Calculated properties

r2SCAN meta-GGA gives the (111) surface of Sc2CoGa (Fm-3m) a WF of 3.05 eV. r2SCAN meta-GGA gives the Al$_{2}$Ni$_{6}$Nb$_{3}$ (210) surface (#229) (no spin) a WF of 4.30 eV. r2SCAN meta-GGA predicts that the Zr$_{2}$O (105) surface (#141) has a WF of 2.87 eV. r2SCAN meta-GGA predicts that the zirconium dialuminide (311) surface (#227) has a WF of 4.06 eV.